DFT results

Crystal & Symmetry & System & Theory & Remark & Average volume per atom [Å^3/atom] \\
\hline
InGaPSb & R3m & -0.5% biaxial strain in the (0001) plane & r2SCAN+D3(BJ)-ATM & - & 27 \\
CoAuSi$_2$ (cobalt gold silicide) & Pmn2$_1$ & - & PBE & - & 14 \\
PbCdTe2 & I4/mcm & - & PBE & - & 31 \\
NbGeO4 & I-4m2 & - & PET-OMAD-S (machine-learned potential) & - & 12 \\
Sc4InN5 & Immm & - & PET-OMat-S (machine-learned potential) & - & 12 \\
CuAlTe2 & P3m1 & -1% biaxial strain in the (0001) plane & LAK & - & 29 \\
Zr$_3$VC$_4$ (zirconium vanadium carbide) & Pm-3m & biaxial ε$_∥$ = +1%, (110) plane & LDA & - & 12 \\
WTiCN & P-3m1 & +0.75% biaxial strain in the (0001) plane & PBEsol & - & 10 \\
GdPtHgMg & F-43m & - & PBE & - & 21 \\
In3Sn2 & Fmmm & - & PBEsol & - & 26 \\
copper antimony ditelluride (CuSbTe$_2$) & R3m & under 2 GPa pressure & PET-MAD-S 1.6 (machine-learned potential) & doubtful: it relaxed to a cell whose proportions differ from the given one's by over 8% & 30 \\
NbHfPb$_{2}$O$_{6}$ & Fm$\bar{3}$m, #225 & - & r²SCAN & - & 14 \\
intermetallic Ag$_7$In$_5$ & Imm2 & [100] axis strained uniaxially by +2.4% & PET-OMat-S (machine-learned potential) & - & 21 \\
FeCuMn$_4$O$_8$ (iron copper manganese oxide) & F-43m & - & PBEsol & not the ground state & 10 \\
Ti$_2$TaPd$_3$Ge$_3$ (titanium tantalum palladium germanide) & Amm2 & - & LAK & - & 16 \\
In2Ga2Se3Te & P3m1 & - & SevenNet-0+D3(BJ) (machine-learned potential) & - & 28 \\